DFT results

| crystal | space group | case | functional | result |
|---|---|---|---|---|
| InAlPSb | R3m | (11-20) surface, 4.3 Å film | HSE06@PBE | electron affinity (EA) 3.4 eV |
| PtNiAl3 (11-20) | P3m1 | slab thickness = 8.3 Å | GGA-PBE | surface formation energy 1.5 J m-2 |